We ran r²SCAN+rVV10 on the In_n cluster (n = 5) on silylated α-cristobalite SiO<sub>2</sub>(101) (OSiMe3 coverage 2.4 nm⁻², OH coverage 2.4 nm⁻²) (most stable structure located, not reacted with the substrate) (remark: this method missed its lab check; an atom lies within the surface; may include a change of the surface itself; includes the cost of raising sunken adatoms to the surface; rests on an intact structure that is metastable against reacting with the surface) and found that its energy gain per atom on clustering of isolated adatoms (positive if clustering is favourable) is 0.91 eV and its detachment energy of one atom to an isolated adatom is 1.43 eV.
When a short-circuited Zr(0001)/Hf<sub>0.5</sub>Zr<sub>0.5</sub>O<sub>2</sub>(001)/Zr(0001) capacitor with a polar Pca2_1 film (8 cation planes thick, ordered alloy, hcp Zr strained to fit the film, abrupt single-domain model, polarization counted from cubic fluorite, polarized from bottom to top, with one O moved from the film's outermost layer into the electrode at the top interface, one per 79 Å², neutral cell, planes counted from the interface that the polarization points away from) is calculated with r²SCAN+rVV10 (remark: not checked against measurements; the electrode is strained by up to 6.6%; an electrode reconstructed), the layer-resolved defect-induced band shift vs. E<sub>F</sub> (cation layer 7) is -0.19 eV and the layer-resolved defect-induced band shift vs. E<sub>F</sub> (cation layer 8) is -0.08 eV.
When In-P scission by HOAc (aqueous, InP modeled as the cluster In(OH)<sub>2</sub>(H<sub>2</sub>O)-PH<sub>2</sub>) (3 additional explicit water molecules, 1 M etchant, pathway in which the metal first binds the incoming group) is calculated with r²SCAN-D4/SMD//B3LYP-D4 (remark: this method missed its lab check; the change with temperature is unreliable; the metal has fewer neighbors than in many solids, so may react far more easily than its film; the metal may hold too few waters; ωB97M-V's barriers on metals are below measured ones), the lg(k/s⁻¹) per bond from Eyring theory at 80 °C and c(etchant) = 1 mol/L is 0.9.
We ran HISS on interstitial O in amorphous In-Ga-Zn-O with an In:Ga:Zn atomic ratio of 1:1:2 (at a site where it rests at charge 0 as a peroxide ion, with O bonded to Zn at 1.97 Å, In at 2.17 Å, and O bonded to Zn at 2.06 Å, Zn at 2.06 Å, Zn at 2.41 Å, Fermi level at the conduction band minimum, against ½O2) (remark: a learned potential made the glass; not checked against measurements, and a related check on crystals missed; a single hole may be bound too weakly; one site in one model) and found that its formation energy of the defect in the -1 charge state is 0.22 eV.